With DFT (r2SCAN), we obtain for Y-doped m-HfO2 (P21/c), 6.25 cat% Y, with 1.56% compensating O vacancies (clamped to the polar phase's (001) plane at +1% biaxial strain, in its own lowest orientation, one quasi-random Hf30Y2O63 cell) (remark: not checked against measurements) a mean static dielectric constant at fixed strain of 18.2, a strain-clamped static relative permittivity normal to the film, longest cell axis out of plane and unique twofold axis in plane of 15.4, an average high-frequency dielectric constant ε∞ of 4.51, a lowest eigenvalue of the clamped static dielectric tensor of 15.1, an intermediate principal low-frequency dielectric constant at constant strain, ionic plus electronic of 19.7 and an ε_max^S (static, largest principal value) of 19.9.
Calculations on Al-doped, O-deficient anatase TiO2 (2 Al_Ti + 1 V_O in 12 f.u.) (lowest arrangement found, stress-free, space group C2/m, the ideal anatase cell's axes a ≤ b, single domain at 0 K and fixed strain) with DFT (PBEsol) (remark: the same calculation in r2SCAN+rVV10 missed its lab check) yield an average total (electronic + ionic) dielectric constant of 33.5, a zero-frequency relative permittivity along a of 34.5, a zero-frequency dielectric constant for E ∥ b of 44.0 and a static relative permittivity along the c axis of 22.0.
With DFT (LDA), we obtain for monoclinic (P21/c) Hf0.5Zr0.5O2 (clamped to the polar phase's (011) plane at 0% biaxial strain, in its own lowest orientation, one quasi-random Hf16Zr16O64 cell) (remark: not checked against measurements) a mean static dielectric constant at fixed strain of 22.7, a static permittivity normal to the film (at fixed strain, with its long axis at about 45° to the film's normal, its twofold axis in the film's plane and the normal within its acute angle) of 19.4, an average high-frequency dielectric constant ε∞ of 5.15, a lowest eigenvalue of the clamped static dielectric tensor of 16.6, an intermediate principal low-frequency dielectric constant at constant strain, ionic plus electronic of 23.9 and an ε_max^S (static, largest principal value) of 27.6.
With DFT (PBEsol), we obtain for a rutile TiO2 supercell (8 formula units) with 4 Hf substituting for Ti (one quasi-random cell, stress-free, space group Cm, the ideal rutile cell's axes a ≤ b, single domain at 0 K and fixed strain) (remark: the same calculation in r2SCAN+rVV10 missed its lab check; the cell is polar, so this may be a frozen ferroelectric's response; undoped rutile TiO2 comes out much too soft) an average total (electronic + ionic) dielectric constant of 79.3, a zero-frequency relative permittivity along a of 58.3, a zero-frequency dielectric constant for E ∥ b of 58.3 and a static relative permittivity along the c axis of 121.
With hybrid DFT (HSE06), we obtain for vanadium- and nitrogen-doped tetragonal ZrO2 (space group P42/nmc) with V on 12.5% of the cation sites and N on 6.25% of the anion sites (stress-free, one quasi-random Zr28V4O60N4 cell) (remark: the same calculation in r2SCAN+rVV10 missed its lab check; the tetragonal cell is distorted, and is tetragonal only on average) a mean static dielectric constant at fixed strain of 34.7, a lowest eigenvalue of the clamped static dielectric tensor of 20.2, an intermediate principal low-frequency dielectric constant at constant strain, ionic plus electronic of 38.2 and an ε_max^S (static, largest principal value) of 45.7.
Calculations on monoclinic (P21/c) ZrO2 with Sr on 3.12% of the cation sites and compensating vacancies on 1.56% of the O sites (clamped to the polar phase's (001) plane at -1% biaxial strain, in its own lowest orientation, one quasi-random Zr31SrO63 cell) with DFT (PBEsol) (remark: not checked against measurements) yield a mean static dielectric constant at fixed strain of 20.1, a strain-clamped static relative permittivity normal to the film, longest cell axis out of plane and unique twofold axis in plane of 17.0, an average high-frequency dielectric constant ε∞ of 5.27, a lowest eigenvalue of the clamped static dielectric tensor of 16.7, an intermediate principal low-frequency dielectric constant at constant strain, ionic plus electronic of 21.5 and an ε_max^S (static, largest principal value) of 22.2.
Calculations on monoclinic (P21/c) HfO2 with Gd on 6.25% of the cation sites and compensating vacancies on 1.56% of the O sites (clamped to the polar phase's (111) plane at +2% biaxial strain, in its own lowest orientation, one quasi-random Hf30Gd2O63 cell) with DFT (LDA) (remark: not checked against measurements) yield a mean static dielectric constant at fixed strain of 18.2, a static permittivity normal to the film at fixed strain, with its long axis at about 55° to the film's normal, its twofold axis at about 55° to the film's normal and the normal within its obtuse angle of 18.8, an average high-frequency dielectric constant ε∞ of 5.07, a lowest eigenvalue of the clamped static dielectric tensor of 15.4, an intermediate principal low-frequency dielectric constant at constant strain, ionic plus electronic of 19.4 and an ε_max^S (static, largest principal value) of 19.8.
Calculations on m-HfO2 (P21/c) with 12.5 cat.% Ce filling consecutive cation layers one by one along the polar phase's a axis (stress-free, Hf28Ce4O64 cell) with DFT (r2SCAN) yield a mean static dielectric constant at fixed strain of 19.5, a lowest eigenvalue of the clamped static dielectric tensor of 16.3, an intermediate principal low-frequency dielectric constant at constant strain, ionic plus electronic of 20.1 and an ε_max^S (static, largest principal value) of 22.1.
With DFT (PBEsol), we obtain for anatase TiO2:Sc,Li (2 Sc replacing Ti, 2 interstitial Li, 8-formula-unit cell) (lowest arrangement found, stress-free, space group P-1, the ideal anatase cell's axes a ≤ b, single domain at 0 K and fixed strain) (remark: the same calculation in r2SCAN+rVV10 missed its lab check; functionals give different space groups) an average total (electronic + ionic) dielectric constant of 50.0, a zero-frequency relative permittivity along a of 45.9, a zero-frequency dielectric constant for E ∥ b of 81.2 and a static relative permittivity along the c axis of 22.8.
With DFT (PBEsol), we obtain for Be-doped polar orthorhombic Hf0.5Zr0.5O2 (Pca2₁) with Be on 9.38% of cation sites and charge-compensating vacancies on 4.69% of O sites (stress-free, one quasi-random Zr15Hf14Be3O61 cell) a mean static dielectric constant at fixed strain of 22.6, an εa at fixed strain (static, long axis) of 21.1, a b-axis static k value at fixed strain of 22.9 and a clamped static relative permittivity along the polar axis c of 23.9.
With r²SCAN+rVV10, we obtain for Ba-doped m-ZrO2 (P21/c), 3.12 cat% Ba, with 1.56% compensating O vacancies (clamped to the polar phase's (001) plane at +2% biaxial strain, in its own lowest orientation, one quasi-random Zr31BaO63 cell) (remark: not checked against measurements) a mean static dielectric constant at fixed strain of 19.9, a low-frequency clamped dielectric constant normal to the film, long and twofold axes in-plane of 22.2, an average high-frequency dielectric constant ε∞ of 4.83, a lowest eigenvalue of the clamped static dielectric tensor of 16.9, an intermediate principal low-frequency dielectric constant at constant strain, ionic plus electronic of 20.6 and an ε_max^S (static, largest principal value) of 22.3.
Calculations on Ruddlesden-Popper Sr3Ti2O7 with 1 Hf for Ti in 2 formula units (stress-free, space group C2, the ideal Ruddlesden-Popper cell's axes a ≤ b, single domain at 0 K and fixed strain) with DFT (PBEsol) (remark: the same calculation in r2SCAN+rVV10 missed its lab check; a very soft mode makes the permittivity uncertain along one axis; the cell is polar, so this may be a frozen ferroelectric's response; its symmetry isn't settled) yield an average total (electronic + ionic) dielectric constant of 229, a zero-frequency relative permittivity along a of 317, a zero-frequency dielectric constant for E ∥ b of 341 and a static relative permittivity along the c axis of 27.7.
Calculations on polar orthorhombic (Pca21) Hf0.5Zr0.5O2 with N on 1.56% of the anion sites and F on 1.56% of the anion sites (stress-free, one quasi-random Hf16Zr16O62NF cell) with hybrid DFT (HSE06) yield a mean static dielectric constant at fixed strain of 22.4, an εa at fixed strain (static, long axis) of 19.6, a b-axis static k value at fixed strain of 23.9 and a clamped static relative permittivity along the polar axis c of 23.8.
With r²SCAN+rVV10, we obtain for Pca2_1 Hf0.5Zr0.5O2:(Al,Ce) with 6.25% Al and 3.12% Ce on the cation sublattice and 1.56% charge-compensating V_O on the O sublattice (stress-free, one quasi-random Zr15Hf14Al2CeO63 cell) a mean static dielectric constant at fixed strain of 24.3, an εa at fixed strain (static, long axis) of 20.3, a b-axis static k value at fixed strain of 25.7 and a clamped static relative permittivity along the polar axis c of 26.8.
With DFT (r2SCAN), we obtain for Ga-Ta co-doped m-ZrO2 (P21/c), 3.12 cat% Ga and 3.12 cat% Ta (stress-free, one quasi-random Zr30GaTaO64 cell) a mean static dielectric constant at fixed strain of 20.4, a lowest eigenvalue of the clamped static dielectric tensor of 16.9, an intermediate principal low-frequency dielectric constant at constant strain, ionic plus electronic of 21.3 and an ε_max^S (static, largest principal value) of 23.0.
With DFT (PBEsol), we obtain for Gd,Sc-codoped t-HfO2 (P42/nmc) with 6.25% Gd and 6.25% Sc on the cation sublattice and 3.12% of O sites vacant for charge compensation (stress-free, one quasi-random Hf28Gd2Sc2O62 cell) (remark: the same calculation in r2SCAN+rVV10 missed its lab check; the tetragonal cell is distorted, and is tetragonal only on average) a mean static dielectric constant at fixed strain of 27.0, a lowest eigenvalue of the clamped static dielectric tensor of 23.1, an intermediate principal low-frequency dielectric constant at constant strain, ionic plus electronic of 27.2 and an ε_max^S (static, largest principal value) of 30.9.